We ran DD-PBE0 on HSE06 geometries on Tc on Zr's site in monoclinic ZrO2 (P21/c) (charge -3, spin 1, about C1 symmetry, nucleus: Zr with 7 O at 2.13 to 2.30 Å and 1 Tc at 2.71 Å, 2.71 Å from the atom with the most spin) (remark: hardly checked against measurements for such a metal; this charge is never the stable one; the ground state is unsure; the isotropic part lacks core polarization) and found that its Zr-91 spin-dipolar hyperfine constant A_dip (A∥ = A_iso + 2A_dip) is 1.61 MHz.
When Y at the Zr position next to Y at the Zr position (YZr–YZr) in HfO4Zr (No. 7) (polar orthorhombic phase, Hf and Zr in alternate (001) planes, charge -1, spin 1/2, about C1 symmetry, nucleus: Zr with 7 O at 1.98 to 2.27 Å, 3.09 Å from the atom with the most spin) is calculated with DFT-HSE06 (remark: this charge is never the stable one; the isotropic part lacks core polarization), the Zr-91 spin-dipolar hyperfine constant A_dip (A∥ = A_iso + 2A_dip) is -0.23 MHz.